First-principles data

formula; functional; remark; shortest adsorbate-to-substrate Ti–Si bond distance [Å]; shortest Ti_ads–Ti_surf distance [Å]; shortest adsorbate-to-substrate N–Si bond distance [Å]; titanium–nitrogen bond length in the adsorbate [Å]; carbon–nitrogen bond length in the adsorbate [Å]; r_max(Ti–C), adsorbate-internal bonds [Å]
Ti(N(CH3)2)Cp adsorbed on Si-terminated C49-TiSi2(021) (axes a < c < b); rev-vdW-DF2; some starts fell apart, so it may be short-lived; 2.60; 2.94; 1.85; 2.27; 1.48; 2.44